Computed values

Formula & System & Method & Remark & Result \\
\hline
elementary step CF₃CHCHC(CF₃)O* + * → CF₃CCHC(CF₃)O* + H* on θ-CuAl₂(001) with Al termination & - & harmonic transition-state theory on optB88-vdW//rev-vdW-DF2 & the same calculation in rev-vdW-DF2 missed its lab check on barriers; the surface itself rearranges & log10 of the reverse rate constant in s⁻¹ at 300 °C, per site at unit coverages 5.9 \\
SiHOC(CH₃)(CHC(CH₃)(O))(ads) → SiOC(CH₃)(CHC(CH₃)(O))(ads) + H(ads) on NiSi(111) (Ni/Si-terminated) & - & harmonic transition-state theory on optB88-vdW//rev-vdW-DF2 & the same calculation in rev-vdW-DF2 missed its lab check on barriers; the surface itself rearranges; the saddle has no imaginary mode on a rigid slab; the saddle is mainly another motion than the bond's breaking & log10 of the reverse rate constant in s⁻¹ at 300 °C, per site at unit coverages 3.0 \\
elementary step NH₃(ads) + Cl(ads) → NH₂(ads) + HCl(ads) on tetragonal MoSi₂(112) with Si termination & - & harmonic transition-state theory on RPBE//rev-vdW-DF2 & - & log10 of the reverse rate constant in s⁻¹ at 300 °C, per site at unit coverages 12.6 \\
MoOBr₄* → MoOBr₃* + Br* on Mo(111) & - & harmonic transition-state theory on r2SCAN+rVV10//rev-vdW-DF2 & the same calculation in rev-vdW-DF2 missed its lab check on barriers; no saddle, as the path falls straight to the products; a reactant or product has no intact minimum; further bonds break past the saddle & log10 of the reverse rate constant in s⁻¹ at 300 °C, per site at unit coverages 9.4 \\
chlorine abstraction from CpTiCl3* by AlH₂* to yield CpTiCl2* and AlH₂Cl* on the Al-terminated (110) surface of γ-TiAl & - & harmonic transition-state theory on RPBE//rev-vdW-DF2 & a bond is so stretched that an adsorbate may be little more than its pieces; may include the slab's own magnetism & log10 of the reverse rate constant in s⁻¹ at 300 °C, per site at unit coverages 2.4 \\
RhF₆* + AlCl₃* -> RhF₅* + AlCl₃F* on Al/Rh-terminated RhAl (110) & - & harmonic transition-state theory on r2SCAN+rVV10//rev-vdW-DF2 & the same calculation in rev-vdW-DF2 missed its lab check on barriers; only an estimate, as no saddle converged & log10 of the reverse rate constant in s⁻¹ at 300 °C, per site at unit coverages -23.6 \\
bond scission in adsorbed HCN yielding CN* + H* on the Si/Ti-terminated (131) plane of the C54 polymorph of TiSi₂ (Miller indices for a < b < c) & - & harmonic transition-state theory on rev-vdW-DF2 & this method missed its lab check on barriers & log10 of the reverse rate constant in s⁻¹ at 300 °C, per site at unit coverages 8.4; log10 of the probability of reaction per surface impingement from the gas at 300 °C 0.0 \\
Al(N(CH₃)₂)2(acac)* dissociation into Al(N(CH₃)₂)2* and acac* on Al/Co-terminated CoAl(110) & acac: acetylacetonate & harmonic transition-state theory on RPBE//rev-vdW-DF2 & - & log10 of the reverse rate constant in s⁻¹ at 300 °C, per site at unit coverages 9.2; log10 of the probability of reaction per surface impingement from the gas at 300 °C -17.1 \\